We ran r2SCAN meta-GGA on YZrB4 in P6/mmm, #191 and found that its density of states N(E) averaged over approximately EF ± 0.4 eV is 0.222 states/eV per atom.
When a neutral Sn-on-Se antisite defect (7-fold site) in Cs2SrSn2Se4 in C2/m, #12 (27-atom cell, from the pure elements) is calculated with HSE06 hybrid DFT, the energy of formation is 3.6 eV.
When LaTa2Ir2 in I4/mmm, #139 is calculated with HSE06 hybrid DFT, the density of states N(E) averaged over approximately EF ± 0.4 eV is 0.507 states/eV per atom, the modulus of rigidity (Hill average) is 61.59 GPa, the VRH-averaged elastic modulus E is 164.2 GPa, the c11 is 276.1 GPa, the c12 is 130.7 GPa and the c13 is 117.8 GPa.
When a neutral Zr-on-Ag antisite (site 2 of 2) in Cs2Ag2ZrS3Se in P1 (36-atom cell) is calculated with r2SCAN meta-GGA, the average outward movement of the atoms coordinating the defect site is -0.078 Å and the maximum change in position of a host atom is 0.139 Å.
When CrGe in P6/mmm, #191 is calculated with r2SCAN meta-GGA (remark: doubtful: the reference from which the result counts may be unsound), the E_f is 0.1 eV per atom.
We ran DFT (PBEsol) on a neutral Pd interstitial in NaPdTl2F6 in I4/mmm, #139 (30-atom cell, from the pure elements) and found that its energy of formation is 1.7 eV.
When a neutral S vacancy (site 1 of 4) in Zn3S2Se in Pm (24-atom cell, from the pure elements) is calculated with r2SCAN meta-GGA, the energy of formation is 4.2 eV.
We ran MACE-MPA-0 (machine-learned potential) on a (10-10)-oriented surface of V2Fe3Si in P6_3/mmc, #194 (4.0 Å film) and found that its specific surface energy is 2.6 J/m^2.